Calculated properties

Crystal  Space group  Case  Theory  Remark  Mean electron mass [m_e]
monoclinic potassium hexabromostannate  -  under biaxial strain of -1.5% in the (001) plane  DFT-PBEsol  -  0.54
GaB3N2As2  #25  -  rVV10  doubtful: the gap is so narrow that the bands may be inverted  0.51
Sr2ZrSnO6  #123  -  DFT-PBE  doubtful  0.36
CsSbP2O8  #147  +1.6% [0001] uniaxial strain  DFT-PBEsol  -  1.04
Ag3SnP7  #11  +3% biaxial (001) strain at constant perpendicular cell length  DFT-PBEsol  -  0.37
ZrSi3O8  #42  under biaxial strain of +1.5% in the (100) plane  DFT-r2SCAN  -  0.81
Ga3AlN4  #65  -  DFT-PBE  -  0.23
Sc2InAlN4  Pmmm  at 15 GPa  DFT-PBEsol  -  0.25